DFT results

RPBE//rev-vdW-DF2 gives CHCHCCO adsorbed on Ir(100) (remark: the same calculation in rev-vdW-DF2 missed its lab check) a formation energy (gas-phase references: CH₄, H₂O, H₂) of 5.29 eV.